Calculated properties

Crystal  Symmetry  Theory  Bulk modulus [GPa]
ordered In0.625Ga0.375Sb0.5As0.5  R3m, no. 160  PET-MAD-S 1.6 (machine-learned potential)  50
MnNbGaC  P-6m2, no. 187  PET-OMat-S (machine-learned potential)  149
MgSc2Rh  P4/mmm, no. 123  DFT (LDA)  75
SrCu2GeSb2  P-3m1  DFT-HSE06  55